| crystal | symmetry | system | method | remark | result |
|---|---|---|---|---|---|
| MgCaSi<sub>2</sub>P<sub>4</sub> | I-4, No. 82 | (100) surface plane, t<sub>film</sub> = 9.5 Å | GGA-PBEsol | - | E<sub>vac</sub> − E<sub>CBM</sub> 4.60 eV |
| ZnMgO<sub>2</sub> | Pmc2<sub>1</sub>, No. 26 | neutral interstitial Mg (Mg<sub>i</sub>), supercell size: 32 atoms, reference: pure elements | SevenNet-0 (machine-learned potential) | - | ΔE<sub>f</sub> 1.78 eV |
| AgH2SO5 | P-1 | neutral Ag vacancy (site 1 of 2), 36-atom cell, from the pure elements | HSE | doubtful: it includes the strain energy of another functional's geometry | ΔE<sub>f</sub> 0.99 eV |
| Ta2SnTe6 | C2/m | - | BEEF-vdW | - | E<sub>form</sub> -0.24 eV/atom |